r2SCAN on r2SCAN+rVV10 geometries run on organosilica glass (SiCOH) with Si:CH3 = 3:2 (model composition Si27C18O45H54), reaction Si-O + HCl → Si-Cl + H-O of one molecule with one Si-O bond, typical-bond average, N = 3 (remark: the same calculation in r2SCAN+rVV10 missed its lab check on reaction energies; the glass is a bond-switching model) finished: energy change on reaction, starting from the free gas and the gas-free glass (negative when favoured) = 0.70 eV
optB88-vdW//r2SCAN+rVV10 run on bare Ru(0001), reaction Hf(NMe2)4 → Hf(NMe2)3* + NMe2* (Hf(NMe2)4 = tetrakis(dimethylamido)hafnium) at a full inhibitor layer of acetylacetone (enol) (bound by Hacac → C5H7O2* + ½ H2; 2.5 per nm²), 1.57 nm² cell (remark: not checked against measurements; other bonds change too; the inhibitors move aside, over an unknown barrier) finished: reaction energy from the separated reactants to the adsorbed products = -1.36 eV
optB88-vdW//r2SCAN+rVV10 run on Cu2O(100) with 5.6 bridging OH per nm² (a model of copper's native oxide), reaction O-H* + HfCl4 → O-HfCl3* + HCl at a full inhibitor layer of 3-hexyne (bound by hexyne + H* → C6H11*; 2.8 per nm²), less one molecule per cell,, 1.43 nm² cell (remark: not checked against measurements; other bonds change too) finished: reaction energy from the separated reactants to the adsorbed products = -1.18 eV, reaction energy including product desorption, relative to the separated reactants = -1.02 eV
rev-vdW-DF2 on r2SCAN+rVV10 geometries run on Si28B6P4O75 model of BPSG with three B and two P for every 14 Si, reaction P=O + NH3 → P(NH2)-OH of one molecule with one P=O bond, at one 1.45 Å bond picked for a low transition state, with the attacked P bonded to O at 1.45, O at 1.56, O at 1.57 and O at 1.58 Å, and the double bond's O to P at 1.45 Å, the 2nd of 2 such (remark: the same calculation in r2SCAN+rVV10 missed its lab check on reaction energies; the glass is a bond-switching model) finished: energy change on reaction, starting from the free gas and the gas-free glass (negative when favoured) = 0.25 eV
optB88-vdW//rev-vdW-DF2 run on reaction Rh(Me-amd)(CO)2* + H* → Rh(CO)2* + HMe-amd* on Si-terminated MnP-type RhSi(011) (axes b < a < c), HMe-amd: N,N'-dimethylacetamidine, Me-amd: N,N'-dimethylacetamidinate (remark: this method puts whole depositions too far uphill) finished: energy of reaction with all species adsorbed separately = -0.51 eV
RPBE//rev-vdW-DF2 run on surface step cyclo[C(CH2CH3)(SiI)CHCHCHCH]* → cyclo[C(CH2CH3)(Si)CHCHCHCH]* + I* on the Ni-terminated δ-Ni2Si(100) surface, axes b < a < c (remark: not checked against measurements) finished: energy of reaction with all species adsorbed separately = -1.09 eV
r2SCAN+rVV10 run on otherwise Cl-covered Si(001)-2×1, reaction SiCl2(g) → SiCl2* (addition to dangling bonds; the Si atom bridges the two sites) at the two atoms of one dimer (bare Ge and bare Ge), 2.36 nm² cell (remark: not checked against measurements) finished: reaction energy from separated reactants to product = -2.28 eV
rev-vdW-DF2 run on H-transfer step from adsorbed C2H2 to the Ir(111) surface, C2H2* → CHC* + H* (remark: not checked against measurements) finished: energy of reaction with all species adsorbed separately = 0.56 eV